Task: estimate the DFT-PBE result for orthorhombic hafnium germanate (space group Cmmm).
Answer: lattice constant b 6.700 Å, lattice constant c 3.073 Å, density 7.743 g/cm³, mean distance to the nearest neighbour 1.959 Å and mean distance from Hf to its 6 nearest neighbours 2.074 Å